Calculated properties

NpTe in Fm-3m, (110) surface, 6.5 Å film by r²SCAN -> electronic DOS in a window of about ±0.2 eV centered on the Fermi energy 0.825 states/eV per atom, largest atomic spin magnetic moment 4.335 μB
Sn2Se3 in R-3c by vdW-DF2 -> electronic DOS in a window of about ±0.2 eV centered on the Fermi energy 0.901 states/eV per atom
Au4Sn2Bi3 in C2/m, (010) surface, 8.4 Å film by GGA-PBEsol -> electronic DOS in a window of about ±0.2 eV centered on the Fermi energy 0.455 states/eV per atom
Rh2Pd (0001) in P-3m1, trigonal, 19.8 Å film by r²SCAN -> electronic DOS in a window of about ±0.2 eV centered on the Fermi energy 1.739 states/eV per atom
IrRh8 in I4/mmm, (001) surface, 7.6 Å film by r2SCAN+D3(BJ)+SOC -> electronic DOS in a window of about ±0.2 eV centered on the Fermi energy 1.779 states/eV per atom
WPtAu (100) in P4/nmm, tetragonal, 5.5 Å film by r²SCAN -> electronic DOS in a window of about ±0.2 eV centered on the Fermi energy 0.600 states/eV per atom
Ir5Pt (110) in P4/mmm, tetragonal, 7.7 Å film by HSE (remark: doubtful) -> electronic DOS in a window of about ±0.2 eV centered on the Fermi energy 1.170 states/eV per atom
MnPd8 in I4/mmm by WC -> electronic DOS in a window of about ±0.2 eV centered on the Fermi energy 1.344 states/eV per atom, degree of spin polarisation around EF 11.67 %, largest atomic spin magnetic moment 3.794 μB
TaWMoSi6 (110) in I4mm, tetragonal, 4.5 Å film by r2SCAN+SOC -> electronic DOS in a window of about ±0.2 eV centered on the Fermi energy 0.618 states/eV per atom
SrAl, (10-10) film, about 12 Å thick, with Ga for the outermost Al by GGA-PBEsol -> electronic DOS in a window of about ±0.2 eV centered on the Fermi energy 0.877 states/eV per atom
IrBiO4, (001) film, about 7 Å thick (on the ordered crystal's own axes) by GGA-PBEsol -> electronic DOS in a window of about ±0.2 eV centered on the Fermi energy 0.626 states/eV per atom
HfAuN (100) in Pmmn, orthorhombic, 9.2 Å film by LDA -> electronic DOS in a window of about ±0.2 eV centered on the Fermi energy 0.225 states/eV per atom
TaNb2WC4 (11-20) in R3m, rhombohedral, 6.3 Å film by r2SCAN+SOC -> electronic DOS in a window of about ±0.2 eV centered on the Fermi energy 0.437 states/eV per atom
RhNiCuGa in F-43m, (110) surface, 4.1 Å film by r²SCAN -> electronic DOS in a window of about ±0.2 eV centered on the Fermi energy 0.900 states/eV per atom
FePtCu2 (100) in I-4m2, tetragonal, 3.7 Å film by GGA-PBEsol -> electronic DOS in a window of about ±0.2 eV centered on the Fermi energy 0.941 states/eV per atom, largest atomic spin magnetic moment 3.035 μB
ZrTa2C in Cmmm, orthorhombic by LDA -> electronic DOS in a window of about ±0.2 eV centered on the Fermi energy 0.548 states/eV per atom, average electron speed at the Fermi level 3.674 10⁵ m/s